Simulation summary

Calculations on a Mg_Al-Mg_Al pair in wurtzite AlN (charge -1, spin 1/2, about Cs symmetry, nucleus: Mg with 4 N at 2.00 to 2.07 Å, part of the defect, 2.07 Å from the atom with the most spin) with r2SCAN on HSE06 geometries (remark: the isotropic part lacks core polarization) yield an isotropic ²⁵Mg hyperfine coupling a of 4.45 MHz and an axial ²⁵Mg hyperfine coupling b (A∥ = a + 2b) of -1.08 MHz.

With r2SCAN on HSE06 geometries, we obtain for a Mg_Al-H_i pair in theta-Al2O3 (C2/m, #12) (charge +1, spin 1/2, on the Al site with 6 O at a mean 1.93 Å, about C1 symmetry, nucleus: Mg with 6 O at 1.94 to 2.17 Å, part of the defect, 2.11 Å from the atom with the most spin) (remark: HSE06, which gave the structure, may spread the hole too far; the isotropic part lacks core polarization) an isotropic ²⁵Mg hyperfine coupling a of 1.79 MHz and an axial ²⁵Mg hyperfine coupling b (A∥ = a + 2b) of -0.15 MHz.

With PBEsol on HSE06 geometries, we obtain for the Rh_Mg defect in periclase (MgO) (charge +2, spin 1/2, about D4h symmetry, nucleus: Mg with 6 O at 2.05 to 2.15 Å, 3.03 Å from the atom with the most spin, mean of 4 alike) (remark: the isotropic part lacks core polarization) an isotropic ²⁵Mg hyperfine coupling a of -1.89 MHz and an axial ²⁵Mg hyperfine coupling b (A∥ = a + 2b) of -0.40 MHz.

With r2SCAN on HSE06 geometries, we obtain for an Al_Ga-Mg_Ga pair in monoclinic Ga2O3 (charge +1, spin 1, on the Ga site with 6 O at a mean 2.00 Å and the Ga site with 6 O at a mean 2.00 Å, about C1 symmetry, nucleus: Mg with 6 O at 1.96 to 2.16 Å, part of the defect, 2.14 Å from the atom with the most spin) (remark: the isotropic part lacks core polarization) an isotropic ²⁵Mg hyperfine coupling a of 1.84 MHz and an axial ²⁵Mg hyperfine coupling b (A∥ = a + 2b) of 0.09 MHz.